Calculated properties

HSE06 predicts that the (100) surface of AgAl in P4/mmm (10.0 Å film) (remark: doubtful) has an electronic DOS in a window of about ±0.2 eV centered on the Fermi energy of 0.419 states/eV per atom.
PBEsol gives the Gd1 In1 Pt2(10-10) surface in P63/mmc, #194 (d_slab = 3.9 Å) a workfunction of 3.7 eV.
PBEsol+DMFT gives a silicon atom occupying an arsenic lattice site (site 1 of 2) in As1 Co2 in P-62m, #189 (substituted fraction x = 1/9) a largest paramagnetic-state d-shell local moment at long times of 0.531 Bohr magnetons and a max. d-shell μ_inst of 1.474 Bohr magnetons.
r2SCAN+SOC gives the (10-10) surface of Sc6WSb2 in P-62m (13.1 Å film) a workfunction of 3.1 eV.
vdW-DF3-opt2 predicts that a (110)-oriented slab of Cu1 Nb1 Ru2 Ta2 (approx. thickness 8 Å, Ir instead of the outermost Ru) has a workfunction of 4.5 eV.
HSE06 predicts that Al3 Co1 Cu1 Ni1 in P4mm, #99 has a magnetic moment per atom of 0.1 μB per atom.
PBEsol gives a neutral germanium antisite on the aluminum site in Al1 Ge1 Y1 in I4/mmm, #139 (30-atom host supercell, chemical potentials taken from the elemental phases) a ΔEf of 0.4 eV.
r2SCAN-L gives Ta2WSi2 in P4/mbm an electronic DOS in a window of about ±0.2 eV centered on the Fermi energy of 0.512 states/eV per atom.
PBEsol predicts that Li2 Nb1 O6 Ta1 in Pmm2, #25 has a lattice constant a of 3.910 Å, a unit cell dimension b of 7.820 Å and a lattice parameter c of 4.039 Å.
PBEsol gives the Al1 Pd2 Zr3(110) surface in P4/mmm, #123 (d_slab = 8.5 Å) a surface energy of 1.8 J m-2.
HSE06 predicts that a (10-10)-oriented slab of Gd1 Pd1 Sb1 (~8 Å thick) has a magnetic moment per atom of 2.3 μB per atom.
r2SCAN predicts that a neutral copper antisite on the titanium site in Al4 Co1 Cu1 Ti2 in R-3m, #166 (cell size N_atoms = 32) has a mean outward displacement of first-shell atoms from the defect site of -0.081 Å and a maximum host-atom displacement Δr_max of 0.703 Å.